DFT results

Electron carriers in antiperovskite Sc₃PbB was studied in r2SCAN+SOC (remark: The undoped crystal's own electrons and holes change the coefficient by 10 μV/K or more up to 10²¹ per cm³ at 300 K, up to 10²¹ at 600 K and up to 10²¹ at 900 K, and the second set's often at heavier doping and lower temperature too. Those values, of which some even have their sign reversed, hang on the overlap, and on giving electrons and holes the same relaxation time. r2SCAN can close a real gap. HSE06 gives these bands no gap), where its absolute Seebeck coefficient S(T = 600 K) at doping level N = 1e+18 cm⁻³ equals 39 μV K⁻¹, its absolute Seebeck coefficient S(T = 600 K) at doping level N = 1e+19 cm⁻³ equals 39 μV K⁻¹, its absolute Seebeck coefficient S(T = 600 K) at doping level N = 1e+20 cm⁻³ equals 34 μV K⁻¹ and its absolute Seebeck coefficient S(T = 600 K) at doping level N = 1e+21 cm⁻³ equals -27 μV K⁻¹.
Within r2SCAN+SOC, p-type carriers in half-Heusler lithium zinc nitride (remark: The undoped crystal's own electrons and holes change the coefficient by 10 μV/K or more up to 10¹⁸ per cm³ at 900 K, and the second set's often at heavier doping and lower temperature too. Those values hang on the gap, and on giving electrons and holes the same relaxation time. r2SCAN usually makes a gap too narrow. HSE06 gives these bands a gap of 1.90 eV) is found to have an absolute Seebeck coefficient S(T = 600 K) at doping level N = 1e+18 cm⁻³ of 706 μV K⁻¹, an absolute Seebeck coefficient S(T = 600 K) at doping level N = 1e+19 cm⁻³ of 508 μV K⁻¹, an absolute Seebeck coefficient S(T = 600 K) at doping level N = 1e+20 cm⁻³ of 312 μV K⁻¹ and an absolute Seebeck coefficient S(T = 600 K) at doping level N = 1e+21 cm⁻³ of 134 μV K⁻¹.
Within HSE06+SOC, electron carriers in monoclinic Cu₂ZnSnTe₃Se (Cm) is found to have an absolute Seebeck coefficient S(T = 600 K) at doping level N = 1e+18 cm⁻³ of -208 μV K⁻¹, an absolute Seebeck coefficient S(T = 600 K) at doping level N = 1e+19 cm⁻³ of -214 μV K⁻¹ and an absolute Seebeck coefficient S(T = 600 K) at doping level N = 1e+20 cm⁻³ of -99 μV K⁻¹.
Within HSE06+SOC, electron carriers in orthorhombic MgCd₃Te₄ (Amm2) is found to have an absolute Seebeck coefficient S(T = 600 K) at doping level N = 1e+18 cm⁻³ of -318 μV K⁻¹, an absolute Seebeck coefficient S(T = 600 K) at doping level N = 1e+19 cm⁻³ of -142 μV K⁻¹ and an absolute Seebeck coefficient S(T = 600 K) at doping level N = 1e+20 cm⁻³ of -44 μV K⁻¹.